Computed values

Formula, Case, Theory, Remark, Binding energy to the surface (negative if bound) [eV]
"CpH adsorbed on hydroxylated α-Al2O3(0001), with 15.3 bridging OH per nm²", "molecular adsorption, coverage 0.73 nm⁻²", ωB97M-V//r2SCAN+rVV10, not checked against measurements, -0.57
"HCl adsorbed on GaN(0001), with three Cl for every four top Ga atoms", "coverage 0.95 per nm², intact", rev-vdW-DF2//r2SCAN+rVV10, not checked against measurements; the slab has an unscreened polarization field, -0.17